First-principles data

Task: estimate the HSE06@PBE result for wurtzite CdS.
Answer: calculated band gap 2.12 eV
When it is measured, the band gap is 2.4 eV (bulk).

Task: estimate the r2SCAN result for CoFe2Pt (Cmcm) (remark: doubtful: it includes the strain energy of another functional's geometry).
Answer: formation energy -0.16 eV per atom